At the DFT-PBEsol level, magnesium hafnate (MgHfO3) [P4mm] shows an average volume per atom of 13.6 Å3/atom.